formula & symmetry & system & method & remark & result \\
\hline
L12 FeCu$_3$ & Pm$\bar{3}$m & - & r2SCAN & not the ground state & largest local magnetic moment (spin contribution) 2.914 μB \\
tetragonal LaCuGa$_3$ intermetallic & I4mm & - & r²SCAN+rVV10 & - & electronic DOS in a window of about ±0.4 eV centered on the Fermi energy 0.286 states/eV per atom \\
monoclinic GeHfSiO$_6$ & P2 & - & PBE & doubtful: it includes the strain energy of another functional's geometry & formation energy from the elements -2.41 eV atom⁻¹ \\
orthorhombic ordered Hf$_{0.4}$Zr$_{0.2}$Ti$_{0.4}$N (010) & Imm2 & slab thickness = 4.4 Å & r²SCAN+rVV10 & - & electronic DOS in a window of about ±0.2 eV centered on the Fermi energy 0.552 states/eV per atom \\
rhombohedral ordered Ga$_{0.5}$In$_{0.5}$As$_{0.5}$Sb$_{0.5}$ (11$\bar{2}$0) & R3m & slab thickness = 8.8 Å & PBE & - & nearest-neighbor distance averaged over all atoms 2.606 Å; geometric slab thickness excluding atomic radii 7.755 Å; shortest interatomic distance 2.506 Å \\
trigonal La$_2$Pd$_4$CdPb intermetallic & P$\bar{3}$m1 & (10$\bar{1}$0) surface plane, slab thickness = 12.1 Å & PBEsol & - & vacuum work function 3.38 eV \\
orthorhombic HfZr$_3$CN$_3$ & Pmmm & - & r2SCAN & - & cell length a 3.256 Å; lattice parameter b 4.589 Å; unit cell dimension c 6.536 Å \\
CSi3 & P3m1 & under -0.5% of biaxial strain in the (0001) plane & r2SCAN & doubtful & electronic DOS in a window of about ±0.4 eV centered on the Fermi energy 0.184 states/eV per atom \\
SnBiSbTe$_4$ & - & As incorporated on the Te sublattice (As$_{Te}$) (next to 3 Bi and 3 Sn) in a sheet, 1/16 substitution & PW91 & doubtful & net spin magnetization integrated over the cell 0.171 μB; largest local magnetic moment (spin contribution) 0.013 μB \\
ZrTiSe4 & P2/m & sheet, 2 layers & PBE+D3(BJ) & - & cleaving energy 0.53 J m⁻² \\
monoclinic Sb$_2$OTe$_2$ & C2/m & free-standing 2D crystal, 2 ML & HSE06 & - & theoretical E$_g$^dir 0.817 eV \\
trigonal titanium molybdenum carbide (TiMoC) & P3m1 & - & PET-OMAD-S (machine-learned potential) & doubtful: the cell is unstable against strain in DFT & elastic tensor component C$_{44}$ 45.28 GPa; ν (Hill average) 0.348; longitudinal acoustic velocity (polycrystalline average) 6.611 km/s; isotropic aggregate V$_S$ 3.191 km/s; elastic Debye temperature θ$_D$ 463.1 K \\
trigonal gallium arsenide (GaAs) & P3m1 & Ge incorporated on the Ga sublattice (Ge$_{Ga}$), 1/18 substitution & PBE & doubtful: it includes the strain energy of another functional's geometry & ΔE$_{sub}$ 1.02 eV \\
orthorhombic scandium vanadium germanide (ScVGe$_2$) & Pmn2$_1$ & - & PBE & - & atomic volume 16.8 A^3/atom \\
LiGa3 & Pm-3m & - & r2SCAN & - & cell length a 4.003 Å \\
rhombohedral GeCrTe$_3$ & R$\bar{3}$ & free-standing 2D crystal, 2 ML & r2SCAN & - & conduction band minimum below the vacuum level 4.56 eV \\
orthorhombic ordered W$_{0.6}$Mo$_{0.4}$ (010) & Fmmm & slab thickness = 6.7 Å & EAM (force field) & - & γ$_{surf}$ 2.40 J m⁻² \\
monoclinic ordered Cd$_{0.75}$Hg$_{0.25}$Se$_{0.5}$S$_{0.5}$ & Pm & - & PBE+D3(BJ) & doubtful: it includes the strain energy of another functional's geometry & formation energy from the elements -0.49 eV atom⁻¹ \\
monoclinic Fe$_2$CoPt$_2$Ni$_3$ intermetallic & C2/m & - & AM05 & doubtful: it includes the strain energy of another functional's geometry & formation energy from the elements -0.09 eV atom⁻¹ \\
zinc-blende AlP (110) & F$\bar{4}$3m & slab thickness = 5.8 Å & HSEsol & - & conduction band minimum below the vacuum level 5.04 eV \\
monoclinic Nb$_5$V$_2$ intermetallic & C2/m & (100) surface plane, slab thickness = 9.3 Å & r2SCAN & - & vacuum work function 3.85 eV \\
orthorhombic SnSi$_2$Ge$_3$ (100) & Pmn2$_1$ & slab thickness 4.0 Å, H-passivated & HSE06 & - & conduction band minimum below the vacuum level 2.61 eV \\
Zr3CN2 & P-3m1 & - & PBEsol & - & elastic tensor component C$_{33}$ 448.3 GPa; elastic tensor component C$_{44}$ 197.3 GPa \\
monoclinic Sb$_3$GaSeS$_3$Te$_2$ & Cm & free-standing 2D crystal, layer number N = 1 & PBEsol+D3(BJ) & - & directionally averaged hole effective mass (harmonic mean) 0.732 m0 \\